formula, symmetry, case, theory, computed band gap [eV]
rhombohedral Zn2SnGeO6, R3, -, r²SCAN, 2.53
monoclinic titanium molybdenum iridium silicide Ti2MoIrSi4, Pm, -4.5% biaxial strain in the (001) plane, optB88-vdW, 0.00
monoclinic indium gold oxide InAu7O4, C2/m, -, HSE, 1.33
orthorhombic Mg2Zn2SeTe3, Fmm2, -0.5% uniaxial strain along [100], GLLB-SC, 2.62